With GGA-PBEsol, we obtain for ZrTiPbN2 [#63] a density of 7.205 g/cm³, a mean nearest-neighbour (NN) spacing of 2.281 angstrom, a cell parameter a of 5.130 angstrom, a b-axis length of 13.14 angstrom, a c lattice constant of 5.120 angstrom and an average distance from the N site to its 4 nearest neighbors of 2.026 angstrom.